Calculated properties

silanol-terminated SiO2(101) in the α-cristobalite structure, αOH = 4.9 OH/nm² (single silanols only), reaction O-Zr(NMe2)3* + O3 → O-Zr(NMe2)2(NMeCH2-OOOH)* (oxidant's insertion; following O-H* + Zr(NMe2)4 → O-Zr(NMe2)3* + HNMe2; the grafted Zr is bonded to one O and one OH of the surface), A = 1.63 nm² per surface cell
functional: transition-state theory on rev-vdW-DF2//r²SCAN+rVV10
remark: not checked against measurements; a higher saddle may lie on the way; a lower path may exist; a spin crossing wasn't calculated; an electron probably moves on adsorption; its electronic state is in doubt; one determinant describes ozone poorly; other bonds change too; the starting surface has a lower form; the surface has already gained unpaired spins
log10[k(100 °C)/s⁻¹], starting from the adsorbed state: 2.4
log10[k(200 °C)/s⁻¹], starting from the adsorbed state: 4.7
log10[k(300 °C)/s⁻¹], starting from the adsorbed state: 6.2
log10[k(400 °C)/s⁻¹], starting from the adsorbed state: 7.3